With PBEsol, we obtain for AgAuPdSn [Pm] a ρ of 12.69 g/cm³, an average nearest-neighbor distance of 2.823 angstrom, a unit-cell parameter a of 5.203 angstrom, a cell length b of 4.623 angstrom, a c lattice constant of 5.767 angstrom and a lattice angle β of the conventional cell of 90.31 °.